Within harmonic transition-state theory on optB88-vdW//rev-vdW-DF2, the reaction Ir(acac)(CO)2* → Ir(CH3C(O)CHC(CH2)O)(CO)2* + H* on Si-terminated IrSi(011) (axes b < a < c) (acac: acetylacetonate) (remark: the same calculation in rev-vdW-DF2 missed its lab check on barriers) is found to have a log10 of the forward rate constant in s⁻¹ at 200 °C of 8.5, a log10 of the forward rate constant in s⁻¹ at 300 °C of 9.0, a log10 of the forward rate constant in s⁻¹ at 400 °C of 9.5 and a log10 of the probability of reaction per surface impingement from the gas at 300 °C of 0.0.
a two-atom system of uncharged Kr and Cd in free space (lowest state found, E(AB) − E(A) − E(B)) was studied in scalar-relativistic ωB97M-V (remark: not checked against measurements), where its pair interaction energy at an interatomic distance of 0.3 Å equals 10347.8 eV, its pair interaction energy at an interatomic distance of 0.35 Å equals 7022.9 eV, its pair interaction energy at an interatomic distance of 0.4 Å equals 4982.5 eV, its pair interaction energy at an interatomic distance of 0.45 Å equals 3508.1 eV, its pair interaction energy at an interatomic distance of 0.5 Å equals 2530.5 eV and its pair interaction energy at an interatomic distance of 0.6 Å equals 1431.1 eV.